Within PET-OMAD-S (machine-learned potential), tetragonal Ag2Se4SiZn [I-4] is found to have a min. optical phonon freq. at Γ (imag. as negative) of 27.03 cm-1, a mean phonon thermal conductivity κph at a temperature of 300 K of 0.739 W/m·K, a phonon thermal conductivity κph in the plane normal to c at room temperature of 0.762 W/m·K, a phonon thermal conductivity along the c-axis at room temperature of 0.694 W/m·K and an average lattice thermal conductivity of the isotopically pure crystal at room temperature of 0.744 W/m·K. Within r²SCAN, Ba4ZnCd [Cmmm] (-3% biaxial strain in the (001) plane) is found to have a min. optical phonon freq. at Γ (imag. as negative) of 34.71 cm-1. Within rigid-ion Morse (force field), trigonal Ba2O3Sr [P-3m1] is found to have a min. optical phonon freq. at Γ (imag. as negative) of 80.54 cm-1. Within PET-MAD-S 1.6 (machine-learned potential), tetragonal AsRbZn [P4/nmm] is found to have a min. optical phonon freq. at Γ (imag. as negative) of 64.98 cm-1. Within GAM, tetragonal ordered AgMg0.5Zn0.5As [P-4m2] is found to have a min. optical phonon freq. at Γ (imag. as negative) of -43.44 cm-1. CdZn3Se4 [P-4m2] was studied in CHGNet 0.3.0 (machine-learned potential), where its min. optical phonon freq. at Γ (imag. as negative) equals 32.27 cm-1. Within GGA-PBEsol, hexagonal AgCuGa2O4 [P-6m2] is found to have a min. optical phonon freq. at Γ (imag. as negative) of 44.86 cm-1. Within r²SCAN, orthorhombic CuHfIr [Cmcm] ((010) biaxial strain, ε = +1.6%) is found to have a min. optical phonon freq. at Γ (imag. as negative) of 83.31 cm-1. orthorhombic perovskite potassium niobate ((010) biaxial strain, ε = +0.8%) was studied in GGA-PBEsol, where its min. optical phonon freq. at Γ (imag. as negative) equals -130.1 cm-1, its ⟨ε∞⟩ equals 5.534 and its n∞ (orientational average) equals 2.353. Measurements on unstrained KNbO3 (Amm2) find an electronic permittivity of 4.5 (single crystal, at 1060 nm, square of refractive index at 1.06 um) and a refractive index of 2.33 (at 633 nm). Within GGA-PBEsol, Cd4SSeTe2 [R3m] (+0.5% biaxial strain in the (0001) plane) is found to have a min. optical phonon freq. at Γ (imag. as negative) of 23.72 cm-1. KYSeTe [R3m] was studied in r²SCAN, where its min. optical phonon freq. at Γ (imag. as negative) equals 97.85 cm-1, its mean phonon thermal conductivity κph at a temperature of 300 K equals 3.369 W/m·K, its phonon thermal conductivity κph in the plane normal to c at room temperature equals 4.109 W/m·K, its phonon thermal conductivity along the c-axis at room temperature equals 1.887 W/m·K and its average lattice thermal conductivity of the isotopically pure crystal at room temperature equals 3.445 W/m·K. cubic AlCu [Pm-3m] ((001) biaxial strain, ε = +1.6%) was studied in LDA, where its min. optical phonon freq. at Γ (imag. as negative) equals 254.1 cm-1.